Computed values

hydroxylated (-111) surface of monoclinic HfO2 with 2.3 terminal and 2.3 bridging OH groups per nm², surface Hf atom (bonded to 6 O, and to Cl of the adsorbate; 1.6 Å below the adsorbate-free surface's top heavy atom; one of 3 alike) beside intact adsorbed ZrCl4, surface concentration Γ = 0.76 nm⁻² / r²SCAN+rVV10 (remark: at best metastable, as a reacted form is lower; a bond of the surface opens) / shortest bond length Hf-O: 2.05 Å / longest bond length Hf-O: 2.27 Å / bond length Hf-Cl (to the adsorbate): 2.60 Å